DFT results

Task: estimate the r2SCAN result for Ba2Au3InGe4 (P-4m2).
Answer: colour CIELAB (L*) 77, colour CIELAB (a*) -1, colour CIELAB (b*) 3 and colour CIELAB (C*) 3

Task: estimate the r2SCAN+rVV10 result for Ba3GeAs (P21/m).
Answer: electrons per atom (filled shells, As 4s) 1.8, band centre from the Fermi level (filled shells, As 4s) -9.82 eV, electrons per atom (filled shells, As 4p) 4.9 and band centre from the Fermi level (filled shells, As 4p) -1.92 eV

Task: estimate the r2SCAN+rVV10 result for YHBrCl (R3m).
Answer: field gradient Vzz (Y) 5.45 ×10²¹ V/m², field gradient's asymmetry (Y) 0.00, field gradient Vzz (H) -0.53 ×10²¹ V/m², field gradient's asymmetry (H) 0.00, quadrupole coupling size (H) 0.036 MHz and highest NQR line (H) 0.027 MHz

Task: estimate the r2SCAN result for Zr3Ir2PtZn3 intermetallic (P-62m).
Answer: electrons per atom (filled shells, Zr 4d) 3.2, band centre from the Fermi level (filled shells, Zr 4d) -2.62 eV, electrons per atom (filled shells, Ir 5d) 8.1, band centre from the Fermi level (filled shells, Ir 5d) -3.08 eV, electrons per atom (filled shells, Pt 5d) 9.2 and band centre from the Fermi level (filled shells, Pt 5d) -3.59 eV

Task: estimate the r2SCAN+rVV10 result for lithium technetium bromide (Li2TcBr6) (R-3).
Answer: energy above hull 0.0 meV/atom, cohesive energy 3.21 eV/atom and density 4.33 g/cm³

Task: estimate the r2SCAN result for BaMg2ZnGa intermetallic (I4mm).
Answer: colour CIELAB (L*) 83, colour CIELAB (a*) -2, colour CIELAB (b*) 5 and colour CIELAB (C*) 5

Task: estimate the r2SCAN result for yttrium rhodium iridium silicide (Y2Rh3IrSi4) (P-4m2).
Answer: mean Bader basin volume (Y) 14.5 Å³, mean Bader basin volume (Rh) 20.7 Å³, mean Bader basin volume (Ir) 22.7 Å³ and mean Bader basin volume (Si) 12.6 Å³

Q: What does r2SCAN+rVV10 give for the 119Sn Mössbauer effect in tin antimonide (Sn8Sb3) (R-3m)?
A: The mean isomer shift against CaSnO3 or SnO2 is 2.49 mm/s.

Task: estimate the HSE06 result for C12H14Br2N2O4Zn (P-1).
Answer: calculated least direct gap 4.20 eV and calculated band gap with spin-orbit coupling 4.20 eV

Q: What does r2SCAN give for Hf3FeAl12 intermetallic (P4/mmm)?
A: The magnetic moment is 0.0 μB per atom.

Task: estimate the r2SCAN+rVV10 result for cesium barium protactinium sulfide (Cs3Ba2PaS6) (C2/m).
Answer: electron effective mass 49.00 electron masses

Task: estimate the r2SCAN+rVV10 result for rubidium actinium neptunium telluride (Rb4Ac3NpTe8) (R-3m).
Answer: sizes of spin moments (with spin-orbit coupling, Np) 3.75 μB and net spin moment (with spin-orbit coupling) 3.88 μB per formula unit

Q: What does r2SCAN+U+rVV10 give for Rb2VI4Br2 (C2/m)?
A: The Curie Weiss temperature is 15 K.

Task: estimate the r2SCAN result for RbKZnSn intermetallic (P21/m).
Answer: hole mass (at 11° from c) 0.79 m_e, hole mass (along b) 1.3 m_e and hole mass (at 11° from the normal to the bc plane) 4.7 m_e

Task: estimate the r2SCAN+rVV10 result for Y4As3Te (Pmmm).
Answer: colour CIELAB (L*) 64, colour CIELAB (a*) -1, colour CIELAB (b*) -4 and colour CIELAB (C*) 4

Q: What does r2SCAN give for Ti2VCu intermetallic (P4/mmm)?
A: The electrons per atom (filled shells, Ti 3d) is 3.0, the band centre from the Fermi level (filled shells, Ti 3d) is -1.59 eV, the electrons per atom (filled shells, V 3d) is 3.9, the band centre from the Fermi level (filled shells, V 3d) is -1.70 eV, the electrons per atom (filled shells, Cu 3d) is 9.6 and the band centre from the Fermi level (filled shells, Cu 3d) is -3.53 eV.